a-HfO2/a-Al2O3 stack, O atom (bonded to 1 Al at 1.81 Å and 4 Hf at 2.06 to 2.71 Å; 2.3 Å from the defect's centre; 0.5 Å into the amorphous HfO2 from the interface) at an O vacancy (charge -1; spin moment 1 μB; 1.7 Å into the amorphous HfO2 from the interface) in a stack by HSE (remark: one small model of the interface; includes a wider rearrangement of the stack) => ground-state intrinsic atomic orbital charge q_IAO of O -0.82 e
AlCl3(ads) on bare β-phase Mo2N(001), coverage 0.69 × 10¹⁴ cm⁻², molecular state by r2SCAN+rVV10 (remark: the surface is metastable, as it has a lower form) => shortest adsorbate–surface Al–Mo distance 2.67 Å, shortest adsorbate–surface Cl–Mo distance 2.54 Å, maximum change in Al–Cl bond length upon adsorption 0.220 Å
the reaction Ti(N(CH3)2)2* → Ti(CH3NCH2)(N(CH3)2)* + H* on Si-terminated TiSi(210) (axes b < c < a) by rev-vdW-DF2 (remark: this method puts whole depositions too far uphill) => ΔE_rxn (species adsorbed separately) 0.11 eV
isolated aluminum adatom on TiN(111) with NH groups filling all nitrogen sites of the next growth layer by transition-state theory on RPBE with r2SCAN+rVV10's prefactor (remark: the same calculation in r2SCAN+rVV10 missed its lab check on barriers; an idealized termination) => adatom hop rate per path along the easy diffusion direction at 25 °C 82 s⁻¹, adatom hop rate per path along the easy diffusion direction at 100 °C 13000 s⁻¹, adatom hop rate per path along the easy diffusion direction at 250 °C 4e+06 s⁻¹, adatom hop rate per path along the easy diffusion direction at 400 °C 9.8e+07 s⁻¹